Calculated properties

Within the study of a defect (r2SCAN+rVV10, against HSE06's band edges), an O interstitial (O_{i}) in stannite-type Cu2CdGeTe4 is found to have a mid-gap defect formation energy in the most favourable chemical-potential limit of 2.50 eV and an interstitial formation energy at mid-gap (elemental reference) of -0.29 eV.